DFT results

With HSE, we obtain for Hg4SeS2Te (Pm) an alloy formation enthalpy from the Amm2 parent compounds Hg<sub>4</sub>S<sub>3</sub>Te and Hg<sub>4</sub>Se<sub>3</sub>Te of 4.537 meV/atom.